DFT results

| compound | space group | system | functional | remark | result |
|---|---|---|---|---|---|
| quartz (silicon dioxide) | P3_221, no. 154 | Sn incorporated on the Si sublattice next to the O vacancy, net spin 0 μB at charge 0 and 1 μB at charge -1 | HISS | such barriers missed their lab check, and real ones can be far lower | classical e⁻ capture barrier (CCD curve crossing, q_initial = 0) 0.01 eV; electron capture barrier from Marcus theory (initial charge state 0) 0.00 eV |
| rearranged OH-terminated amorphous InGaZnO4 after adsorption of 0.9 HCl/nm² | - | removal of one surface atom as H2O(g), 1.16 nm² cell | rev-vdW-DF2//r2SCAN+rVV10 | not checked against measurements; a rebuilt layer, which a real surface needn't reach; an upper bound; one patch of a glass that a learned potential made | removal energy of the most easily removed site found, with surface species providing any ligands 0.99 eV |
| clean TiN (100) facet | - | reaction [C2F3O2]* + MoCl5 → Cl* + [C2F3O2]MoCl4* at a full inhibitor layer of CF3COOH (bound by CF3COOH → C2O2F3* + ½ H2; 5.6 per nm²), 1.78 nm² cell | rev-vdW-DF2//r2SCAN+rVV10 | not checked against measurements; from a constrained structure, not a true saddle | ΔE‡ relative to the separated reactants 4.04 eV; surface reaction barrier starting from the adsorbed state 4.33 eV |
| a free-standing (010) film of 6 cation layers cut from monoclinic (P21/c) HfO2 | - | bare | one-shot HSE06 on r2SCAN+rVV10 orbitals and geometries | not checked against measurements; the k-mesh can miss a band edge | depth of the bulk conduction band minimum below the mean vacuum level of the two faces 3.25 eV |
| free pair of neutral yttrium and iodine atoms | - | lowest electronic state found, head-on collision, by centre-of-mass energy | scalar-relativistic PBE0 | not checked against measurements | r_min(E = 1 eV) 2.090 angstrom; r_min(E = 3 eV) 2.011 angstrom; r_min(E = 10 eV) 1.835 angstrom; r_min(E = 30 eV) 1.592 angstrom; r_min(E = 100 eV) 1.259 angstrom; r_min(E = 300 eV) 0.965 angstrom |
| one Bi atom on a free-standing 1H-MoTe2 monolayer with a top-bottom Te vacancy pair at the closest possible separation | - | - | r2SCAN+rVV10 | this method missed its lab check | E_bind at the most favourable binding site, free-atom reference, positive when bound 2.71 eV; ΔETS for atom permeation, referenced to the gas-phase atom -2.03 eV; adsorption energy at the most stable site relative to bulk Bi, negative if more stable than the bulk -0.16 eV; ETS for penetration vs. bulk Bi 0.52 eV; ΔE_min (ref. adatom on pristine sheet) -2.34 eV; ΔETS for passing through the sheet (ref. adatom on pristine sheet) -1.66 eV |
| (2×1) Si(100) with one hydrogen atom chemisorbed on each atom of the surface dimers | - | etch step (*Si)2(*SiH)SiCl + H2O(g) → (*Si)2SiCl(OH) + *SiH2 (H2O breaking the Si-Si dimer bond), 1.18 nm² cell | rev-vdW-DF2//r2SCAN+rVV10 | not checked against measurements | pre-reaction adsorption energy (negative = favorable) -0.23 eV; ΔE_rxn from isolated reactants to product -0.77 eV |
| CH adsorbed on Mo(110) precovered with 10.7 O per nm² | - | 1.12 nm² cell | RPBE//rev-vdW-DF2 | the same calculation in rev-vdW-DF2 missed its lab check on clean surfaces; the layer has a lower arrangement that the search missed | ΔEf [CH4(g)/H2(g) reference] 1.08 eV; ΔE_ads relative to the clean surface (positive = weaker adsorption) 0.54 eV |
| O2* dissociation to 2 O* on acac/Ru(0001) at 2.5 acac/nm² | - | 1.59 nm² cell, acac: acetylacetonate | optB88-vdW//rev-vdW-DF2 | the same calculation in rev-vdW-DF2 missed its lab check on clean surfaces' barriers; the barrier may be far too high, as the top wasn't joined to the reactant; any barrier to entering the layer is left out; no saddle, as the path falls straight to the products | Ea,app along the proposed path (gas-phase reactant as reference) -2.39 eV |
| gas-phase oxidative addition Ru(acac)2(CO) + SiH4 → RuH(SiH3)(acac)2(CO) | - | acac: acetylacetonate | r2SCAN-D4//ωB97X-D3(BJ) | the same calculation in ωB97M-V missed its lab check on transition metals' reaction enthalpies; a species has a lower, rearranged form | ΔH_rxn at 298 K -21.9 kJ/mol |
| a free-standing (001) film of 6 cation layers cut from antipolar orthorhombic (Pbca) ZrO2 | - | indexed on a 10.1 × 5.3 × 5.1 Å cell, at +3% biaxial strain, bare | r2SCAN on r2SCAN+rVV10 geometries | not checked against measurements | surface energy (mean of both faces, relative to the equally strained crystal) 1.6 J m⁻²; energy relative to the unstrained bulk monoclinic (P21/c) phase 588.3 meV per cation; energy of the equally strained parent crystal relative to the unstrained bulk monoclinic (P21/c) phase 115.0 meV per cation; magnitude of the vacuum-level step across the film 0.00 eV |
| α-trisilicon tetranitride | - | Al incorporated on the Si sublattice, on the 6c site with 4 N neighbours at a mean 1.73 Å | DD-RSH-CAM | a lower state may be missing; a further charge may be stable; this method missed its lab check | lowest thermodynamically stable charge state -1 e |
| B1 magnesia | - | Cu incorporated on the Mg sublattice, charge -1, no free-carrier scattering, 1e20 defects/cm³ | r2SCAN + T-matrix and Boltzmann transport | this method missed its lab check on dopants that give free carriers; the defect's scattering is probably a little low | lattice thermal conductivity (LTC) at T = 200 K 63.4 W m⁻¹ K⁻¹; lattice thermal conductivity (LTC) at T = 400 K 32.8 W m⁻¹ K⁻¹; lattice thermal conductivity (LTC) at T = 600 K 21.4 W m⁻¹ K⁻¹ |
| amorphous indium gallium zinc oxide with an atomic ratio of In:Ga:Zn = 1:3:6 | - | O atom (bonded to 1 Ga and 3 Zn; 3.02 Å from the defect) at interstitial H (charge -1; as H on metal; nearest metals Zn at 1.6 Å, Zn at 1.6 Å, In at 2.7 Å, Zn at 3.1 Å and Zn at 3.2 Å) | HSE06 on r2SCAN geometries | such values missed their lab check; a learned potential made the glass; usually not the lowest form at this charge; includes a lasting rearrangement of the glass | ¹⁷O C_Q 3.44 MHz |
| SiO2 on the polar planes of SiC (4H polytype) | - | Si atom (bonded to 1 N at 1.67 Å and 3 C at 1.89 to 1.90 Å; bonded to the added N; 5.7 Å into the 4H-SiC from the interface at the Si face (0001) of 4H-SiC) at a C vacancy with 3 N in place of 3 Si beside it (charge -3; 3.8 Å into the 4H-SiC from the interface at the Si face (0001) of 4H-SiC) in a stack | PBEsol ΔSCF on HSE06 geometries | atoms' shifts narrowly missed their lab check; one small model of the interface; includes a wider rearrangement of the stack; atoms move off their sites; the frozen core made Si's shifts 12% too large in test molecules | Si 2p core-level shift relative to the same atom in the defect-free structure -0.95 eV; initial-state contribution to the Si 2p core-level shift relative to the same atom without the defect -1.04 eV; final-state relaxation contribution to the Si 2p BE shift vs. the same atom with no defect 0.09 eV |
| grain boundary diffusion of C along the Σ5 (210)[001] symmetric tilt grain boundary in fcc Rh | - | - | RPBE | the same calculation in r2SCAN missed its lab check | migration activation energy Em of the C interstitial along [001] 1.08 eV; migration activation energy Em of the C interstitial along [1-20] 1.35 eV |
| 3C-carborundum | - | Te incorporated on the C sublattice | r2SCAN with HSE06 band edges | a further charge may be stable | most positive stable charge state 2 e; lowest thermodynamically stable charge state 0.00 e |
| V_O + 2H near the interface of a-Al2O3 on bixbyite In2O3(001) | - | 1.9 Å into the amorphous Al2O3 from interface 1 | hybrid DFT (HSE06) | one site in one model | total spin magnetisation in charge state +2 0.00 μ_B |
| clean α-Al2O3(0001) | - | N atom (bonded to 2 C and Si, and to Al of the surface; one of 2 alike) of intact adsorbed SiH2(NEt2)2, coverage 0.73 per nm² | HSE06 ΔSCF on r2SCAN+rVV10 geometries | not checked against measurements; partly dissociated, with a bond stretched by over 18% | core-level N 1s binding-energy shift (relative to N bonded to 2 C and Si in gaseous SiH2(NEt2)2) -0.10 eV |
| amorphous indium gallium zinc oxide with an atomic ratio of In:Ga:Zn = 10:1:1 | - | O atom (bonded to 3 In and 1 Zn at 2.06 to 2.36 Å), defect-free, quenched sample 3 | r2SCAN with semicore states | such values missed their lab check; a learned potential made the glass | ¹⁷O C_Q -2.36 MHz |
| an extra F atom in amorphous Ti35Al15N50 | - | in one cell, at the most stable site, with nearby atoms Al 1.84, Ti 2.15, Ti 2.35, Ti 2.47 Å away, without zero-point energy | PBEsol on rescaled r2SCAN geometries | not checked against measurements; a learned potential made the glass | ΔE_sol per atom from F2(g) at the lowest-energy site -4.66 eV |
| gas-phase dissociative ionization e⁻ + Hf(EtCp) → Hf⁺ + EtCp + 2 e⁻ | - | - | r2SCAN-D4//ωB97X-D3(BJ) | not checked against measurements; an atom's spin-orbit lowering may be too small | Eth (thermochemical, 0 K) 10.75 eV |
| electron-induced heterolytic cleavage InCl(NH3) → In(NH3)⁺ + Cl⁻ in the gas phase | - | - | B2GP-PLYP-D3(BJ)//ωB97X-D3(BJ) | not checked against measurements | Eth (thermochemical, 0 K) 5.92 eV |
| HCN adsorbed on CoSi2(110) exposing both Co and Si atoms | - | - | optB88-vdW//rev-vdW-DF2 | the same calculation in rev-vdW-DF2 missed its lab check | E_ads (negative if bound) -1.39 eV; formation energy E_f with respect to gaseous CH4, NH3 and H2 1.71 eV |